Calculations on CoPtNi2Al4 intermetallic (I4mm) with r²SCAN yield a computed band gap E_g of 0.00 eV.